Crystal  Symmetry  Theory  Result
YMgRhIr  F-43m  DFT (r2SCAN)  nearest neighbours (Mg–Ir) 2.83 Å; nearest neighbours (Mg–Rh) 2.83 Å; nearest neighbours (Y–Rh) 2.83 Å
C20H14O2  P-1  r2SCAN+rVV10  nearest neighbours (C–H) 1.08 Å; nearest neighbours (C–O) 1.23 Å; nearest neighbours (C–C) 1.38 Å
SrSe3  P-42_1m  r2SCAN+rVV10  nearest neighbours (Se–Se) 2.39 Å; nearest neighbours (Sr–Se) 3.24 Å
Hf4AuInC2  P-6m2  DFT (r2SCAN)  nearest neighbours (Hf–C) 2.26 Å; nearest neighbours (Hf–Au) 2.93 Å; nearest neighbours (Hf–In) 3.13 Å
Ac4O4Se3  Amm2  DFT (r2SCAN)  nearest neighbours (Ac–O) 2.45 Å; nearest neighbours (Se–Se) 2.50 Å
In4Ga5Sn2  P2/m  DFT (r2SCAN)  nearest neighbours (Ga–Ga) 2.61 Å; nearest neighbours (Ga–Sn) 2.79 Å; nearest neighbours (In–Ga) 2.84 Å
SrCu2GeSi  I4mm  DFT (r2SCAN)  nearest neighbours (Cu–Si) 2.41 Å; nearest neighbours (Cu–Ge) 2.48 Å; nearest neighbours (Sr–Ge) 3.22 Å
SrIrGa4  Pmma  DFT (r2SCAN)  nearest neighbours (Ir–Ga) 2.38 Å; nearest neighbours (Sr–Ir) 3.14 Å
La2Zn2Si3  Cmcm  DFT (r2SCAN)  nearest neighbours (Si–Si) 2.37 Å; nearest neighbours (Zn–Si) 2.45 Å; nearest neighbours (La–Zn) 3.13 Å; nearest neighbours (La–Si) 3.14 Å
Sr3YAl8  R3m  DFT (r2SCAN)  nearest neighbours (Al–Al) 2.83 Å; nearest neighbours (Y–Al) 3.31 Å; nearest neighbours (Sr–Al) 3.33 Å
K2HgCdBr6  R3  r2SCAN+rVV10  nearest neighbours (Cd–Br) 2.73 Å; nearest neighbours (Hg–Br) 2.77 Å; nearest neighbours (K–Br) 3.23 Å
TlPd2F5  Imma  DFT (r2SCAN)  nearest neighbours (Pd–F) 1.97 Å; nearest neighbours (Tl–F) 2.89 Å
Zr2MnCoIr2Al2  P-4m2  DFT (r2SCAN)  nearest neighbours (Co–Al) 2.69 Å; nearest neighbours (Ir–Al) 2.69 Å; nearest neighbours (Zr–Co) 2.71 Å; nearest neighbours (Zr–Ir) 2.71 Å; nearest neighbours (Zr–Mn) 2.75 Å
Ta6C5  P3_112  DFT (r2SCAN)  nearest neighbours (Ta–C) 2.12 Å
EuIn  P4/mmm  DFT (r2SCAN)  nearest neighbours (Eu–In) 3.41 Å
MgAu2Sb  P4/mmm  DFT (r2SCAN)  nearest neighbours (Au–Au) 2.73 Å; nearest neighbours (Mg–Sb) 2.88 Å
TaMnRuAl  F-43m  DFT (r2SCAN)  nearest neighbours (Mn–Al) 2.63 Å; nearest neighbours (Ta–Mn) 2.63 Å; nearest neighbours (Ta–Ru) 2.63 Å
W6AlSi  Pm-3  DFT (r2SCAN)  nearest neighbours (W–W) 2.46 Å; nearest neighbours (W–Al) 2.76 Å; nearest neighbours (W–Si) 2.76 Å
Y2Fe2Ga2C  C2/m  DFT (r2SCAN)  nearest neighbours (Fe–C) 1.87 Å; nearest neighbours (Fe–Ga) 2.47 Å; nearest neighbours (Y–C) 2.52 Å
Ce4N2Se3  C2/c  DFT (r2SCAN)  nearest neighbours (Ce–N) 2.32 Å; nearest neighbours (Ce–Se) 3.02 Å
CsNaHg2Br6  R-3  r2SCAN+rVV10  nearest neighbours (Hg–Br) 2.82 Å; nearest neighbours (Na–Br) 2.92 Å; nearest neighbours (Cs–Br) 3.60 Å
Tl2MnGeCl6  R-3  r2SCAN+U+rVV10  nearest neighbours (Mn–Cl) 2.51 Å; nearest neighbours (Ge–Cl) 2.62 Å; nearest neighbours (Tl–Cl) 3.20 Å
Sc2Ni6Al  P-3m1  DFT (r2SCAN)  nearest neighbours (Ni–Al) 2.34 Å; nearest neighbours (Sc–Ni) 2.68 Å
GdMnBr  P-3m1  r2SCAN+rVV10  nearest neighbours (Mn–Mn) 2.30 Å; nearest neighbours (Gd–Br) 2.95 Å
FrHg  Cmcm  DFT (r2SCAN)  nearest neighbours (Hg–Hg) 3.07 Å; nearest neighbours (Fr–Hg) 3.97 Å
Sc2Fe3Al9  C2/c  DFT (r2SCAN)  nearest neighbours (Fe–Al) 2.42 Å; nearest neighbours (Sc–Al) 2.90 Å
Ca2MnNi3Ge4  P-4m2  DFT (r2SCAN)  nearest neighbours (Ni–Ge) 2.38 Å; nearest neighbours (Mn–Ge) 2.48 Å; nearest neighbours (Ca–Ge) 3.10 Å
Tl3Mn2I8  C2/m  r2SCAN+U+rVV10  nearest neighbours (Mn–I) 2.69 Å; nearest neighbours (Tl–I) 3.31 Å
MgV2Rh3Sb3  Cc  DFT (r2SCAN)  nearest neighbours (V–Rh) 2.49 Å; nearest neighbours (Rh–Sb) 2.56 Å; nearest neighbours (Mg–Rh) 2.73 Å
Ta4Cr2Ge3C3  C2/c  DFT (r2SCAN)  nearest neighbours (Cr–C) 2.10 Å; nearest neighbours (Ta–C) 2.15 Å; nearest neighbours (Cr–Ge) 2.59 Å
In2AlAsSe3  Cm  r2SCAN+rVV10  nearest neighbours (Al–Se) 2.32 Å; nearest neighbours (Al–As) 2.47 Å; nearest neighbours (In–Se) 2.52 Å
KNaAuBi  P2_1/m  r2SCAN+rVV10  nearest neighbours (Au–Bi) 2.76 Å; nearest neighbours (Na–Bi) 3.26 Å; nearest neighbours (K–Au) 3.46 Å